Calculated properties

With r²SCAN, we obtain for TaMo2 in I4/mmm an a of 3.189 angstrom and a length of lattice vector c of 9.625 angstrom.